| Formula | Case | Functional | Remark | Length of the shortest cobalt–carbon bond [Å] | max. Co-C bond distance [Å] | Co-Co bond distance [Å] | Cobalt–ruthenium bond distance to the surface [Å] | Cobalt–aluminum bond distance to the surface [Å] | Height along the surface normal, measured from the adsorbate-free slab's topmost heavy atom [Å] |
|---|---|---|---|---|---|---|---|---|---|
| clean RuAl(110) | Co atom (bonded to 4 C and Co, and to Ru and Al of the surface) of intact adsorbed dicobalt hexacarbonyl tert-butylacetylene, at a coverage of 1.00/nm² | r2SCAN+rVV10 | partly dissociated, with a bond stretched by over 18%; at best metastable, as a reacted form is lower | 1.74 | 2.19 | 2.60 | 2.53 | 2.56 | 2.2 |